Calculated properties

DFT (PBE) gives the (100) surface of In3P2Sb (I-4m2) (4.3 Å film) a calculated energy band gap of 1.07 eV.
In the lab, bulk TiN (phase not stated) shows a band gap of 0 eV (metallic, no gap). DFT (PBE) gives the (11-20) surface of TiN (P-6m2) (10.1 Å film) a calculated energy band gap of 0.00 eV.